Computed values

Crystal & Symmetry & expt. & Method & Remark & Energy of formation [eV per atom] \\
\hline
intermetallic CoFe & #221 & - & DFT-r2SCAN & - & -0.23 \\
ZrSSe & #156 & - & DFT (LDA) & doubtful: it includes the strain energy of another functional's geometry & -1.51 \\
titanium zirconium nitride TiZrN2 & #187 & - & MACE-MPA-0 (machine-learned potential) & - & -1.65 \\
PbZn4S4Se & #160 & - & DFT-PBEsol & - & -0.64 \\
SnGe2O6 & #21 & - & MACE-MPA-0+D3(BJ) (machine-learned potential) & - & -1.65 \\
anti-NiAs-type NbN & - & NbN (phase not stated): formation enthalpy = -56.2 kcal/mol (298 K) & PET-OMat-S (machine-learned potential) & - & -1.07 \\
hafnium niobium silicide HfNb2Si6 & #21 & - & DFT-PBEsol & - & -0.64 \\
Pb3HfTi2O9 & P4/mmm & - & DFT-PBEsol & - & -2.46 \\